## ordered ScZr₀.₅Ti₀.₅Au₄ (I4/mmm)
AM05 results
remark: doubtful: it includes the strain energy of another functional's geometry
formation energy: -0.7 eV atom⁻¹